crystal & space group & case & functional & remark & result \\
\hline
step in which adsorbed OC(O)CHC(O)O and adsorbed O react to give adsorbed OC(O)CC(O)O and adsorbed OH on Pt(111) & - & - & rev-vdW-DF2 & not checked against measurements & energy change of the surface reaction, each species adsorbed on its own 0.12 eV \\
the fourth transition state in the aqueous cleavage of the Si-O bond of Si(OH)F2-OSi(OH)3 (a cluster model of SiO2) by H2F3⁻ & - & 3 further explicit waters, etchant at 1 mol/L, associative path; at this point: H transfer & ωB97M-V/SMD//B3LYP-D4 & - & bond order (Wiberg) of the Si–O linkage to the departing fragment 0.42; q$_{IAO}$(central Si) 1.99 e; IAO charge q(O) of the leaving atom -0.90 e \\
In-on-Al substitutional defect near the amorphous Al$_2$O$_3$/amorphous InGa$_3$Zn$_2$O$_8$ heterointerface & - & 0.9 Å into the amorphous Al2O3 from interface 1, at a site bonded to 6 O, Fermi level at the VBM of amorphous InGa3Zn2O8, against tetragonal In and fcc Al & r²SCAN & one site in one model; not checked against measurements & formation energy of the defect with charge q = 0 3.78 eV \\
zincblende cadmium(II) telluride & No. 216 & $\mathrm{V_{Cd}}$–$\mathrm{V_{Cd}}$ complex, net charge -2 e & r²SCAN & such values missed their lab check, which had only other elements & initial-state Te 3d core-level binding energy shift relative to the pristine crystal for an atom 1.9 Å from the defect center 0.10 eV; initial-state chemical shift of the Te 3d binding energy with respect to the defect-free host, averaged over 2 atoms located 3.4 Å from the center of the defect -1.05 eV; initial-state chemical shift of the Te 3d binding energy with respect to the defect-free host, averaged over 2 atoms located 3.5 Å from the center of the defect -1.02 eV; initial-state chemical shift of the Cd 3d binding energy with respect to the defect-free host, averaged over 2 atoms located 3.9 Å from the center of the defect -0.82 eV; initial-state chemical shift of the Cd 3d binding energy with respect to the defect-free host, averaged over 2 atoms located 4.0 Å from the center of the defect -0.43 eV; initial-state Te 3d core-level binding energy shift relative to the pristine crystal for an atom 4.1 Å from the defect center 0.12 eV \\
otherwise uncovered GaP(110) & - & reaction SH* → S* + H* (decomposition of an adsorbed fragment; the group's H moves to a surface P atom that is three or more bonds from its site, and its S atom bonds to a surface Ga atom that is two bonds from its site) at two bonded surface atoms (Ga-SH and P-H), cell area 1.25 nm² & rev-vdW-DF2//r2SCAN+rVV10 & r2SCAN+rVV10 missed its lab check on barriers & activation energy measured from the first image of the path 0.64 eV; reverse barrier, transition-state energy minus that of an intermediate 0.03 eV \\
SiHCl$_2$ adsorbed on (112)-oriented, Si-terminated tetragonal MoSi$_2$ after prior adsorption of 5.6 I atoms/nm² & - & supercell area of 1.24 nm² & RPBE//rev-vdW-DF2 & the same calculation in rev-vdW-DF2 missed its lab check on clean surfaces; the surface itself rearranges; the layer rearranges into a higher form than its reference, and a lower one may exist; an adsorbed state may be short-lived; the search may have missed a lower arrangement of the layer & coverage-induced change in adsorption energy from the clean surface (positive if weaker) 2.08 eV \\
gas-phase addition W((CH$_3$)$_3$CN)2(N(CH$_3$)$_2$)2 + CH$_3$OH → W((CH$_3$)$_3$CNH)((CH$_3$)$_3$CN)(N(CH$_3$)$_2$)2(CH$_3$O) & - & - & PW6B95-D3(BJ)//ωB97X-D3(BJ) & not checked against measurements & reaction enthalpy ΔH$_r$ (298 K) -58.9 kJ mol⁻¹ \\
amorphous In-Zn mixed oxide with a molar In-to-Zn ratio of 1:2 & - & O atom (bonded to 2 In and 2 Zn; 2.97 Å from the defect) at interstitial H (charge +1; as a hydroxyl; nearest metals Zn at 2.4 Å, Zn at 2.5 Å, Zn at 2.5 Å, In at 2.6 Å and Zn at 2.6 Å) & LAK on r2SCAN geometries & such values missed their lab check; a learned potential made the glass & ¹⁷O NMR quadrupolar coupling parameter C_Q 2.13 MHz \\
AlN(0001), with three F for every four top Al atoms & - & C atom (bonded to 3 H and C) of intact adsorbed acetic acid, coverage 1.00 per nm² & HSE06 ΔSCF on r2SCAN+rVV10 geometries & its lab check passed, but had no case like this; the slab has an unscreened polarization field; the slab's own field lowers the top's lines by roughly 0.55 eV against the substrate's; a bond of the surface opens & C 1s core ionization energy (relative to the vacuum level of the surface with no adsorbate, calibrated using one experimental peak) 292.19 eV \\
amorphous In-Ga-Zn oxide (In:Ga:Zn = 1:4:1) & - & O atom (bonded to 1 In and 2 Ga; 2.91 Å from the defect) at an O vacancy holding one H (charge +1; as H on metal; the missing O was bonded to 1 In, 2 Ga and 1 Zn; nearest metals Ga at 1.8 Å, In at 2.3 Å, Ga at 2.8 Å, Zn at 2.9 Å and Zn at 3.2 Å) & HSE06 on r2SCAN geometries & such values missed their lab check; a learned potential made the glass & ¹⁷O NMR quadrupolar coupling parameter C_Q 6.11 MHz \\
second transition state in the aqueous cleavage of the Ti-N bond of TiF3-NH2 (a cluster model of the oxidised surface of a nitride of Ti) by HF2⁻ & - & 3 further explicit waters, etchant at 1 mol/L, a path on which the metal first binds the new group; at this point: Ti-N breaks & ωB97M-V/SMD//B3LYP-D4 & - & bond order (Wiberg) of the Ti–N linkage to the departing fragment 0.08; q$_{IAO}$(central Ti) 1.62 e; IAO charge q(N) of the leaving atom -0.85 e \\
defect complex V_O + 2 H near the heterointerface of an amorphous Hf$_{0.5}$Zr$_{0.5}$O$_2$ film on amorphous SiO$_2$ & - & in the amorphous Hf$_{0.5}$Zr$_{0.5}$O$_2$, 1.2 Å away from interface 1 & TASK & one site in one model; a metastable level in HSE06; the passivant doesn't stay bonded at the defect; a nearby site is lower; a lower state of another sort isn't counted; its depth differs with its charge; the same calculation in HSE06 missed its lab check & trap energy E$_T$ − E$_V$ for the +4/+3 transition, with respect to the a-Hf$_{0.5}$Zr$_{0.5}$O$_2$ valence band 3.88 eV \\
pristine Al(111) surface & - & reaction Pt(MeCp)Me3 → Pt(MeCp)Me2* + Me* (dissociative adsorption), 1.10 nm² supercell & RPBE//r2SCAN+rVV10 & not checked against measurements & energy of adsorption before reaction, with negative values for bound states 0.50 eV; E(product, best site found) − E(separated reactants) -0.24 eV \\
hydroxylated monoclinic ZrO2(001), with 7.5 bridging OH per nm² & - & band of the O-H stretch of hydrogen-bonded OH bonded to two Zr (4 modes per cell), 1.1 nm² cell & rev-vdW-DF2 & not checked against measurements & per-cell infrared absorption intensity for light polarized normal to the surface 13 km/mol \\
Mo-on-Al substitutional defect near the amorphous Al$_2$O$_3$/amorphous InGaZnO$_4$ heterointerface & - & z = 0.6 Å into a-Al$_2$O$_3$ (z = 0 at interface 2), bonding neighbors: 4 O & r²SCAN & one site in one model; one charge is only metastable; includes a wider rearrangement of the stack; not converged with the cell's size; an unsure charge correction; the same calculation in HSE06 missed its lab check & trap energy E$_T$ − E$_V$ for the +3/+2 transition, with respect to the a-InGaZnO$_4$ valence band 1.83 eV \\
bare monoclinic HfO2(-111) & - & one impact of a neutral 50 eV Xe atom, incident along the normal, on a line that passes 0.80 Å from O 1.2 Å below the top and 1.59 Å from Hf 1.2 Å below the top, slab at 0 K, depths below the host's highest atom, negative above it & r2SCAN molecular dynamics & one trajectory, not a mean & lattice kinetic energy of the slab at time 45.7 fs 9.23 eV; lattice kinetic energy of the slab at time 51.6 fs 14.68 eV; lattice kinetic energy of the slab at time 126.6 fs 16.94 eV; lattice kinetic energy of the slab at time 252.4 fs 12.81 eV; lattice kinetic energy of the slab at time 404.6 fs 12.46 eV; lattice kinetic energy of the slab at time 494.6 fs 11.05 eV \\